DFT results

HSEsol run on InSbO3 in R-3, sheet, 1 layer finished: ionization energy = 6.28 eV
PBEsol run on Co2Pt2Ni4SiGe3 in I4mm finished: theoretical band gap = 0.00 eV
r²SCAN+SOC run on Ta8Sn(100) slab in I4/mmm, 4.9-Å-thick slab finished: work function = 3.64 eV
LDA run on In4Se3S in Pm, sheet, 1 layer (remark: doubtful) finished: electron affinity = 4.65 eV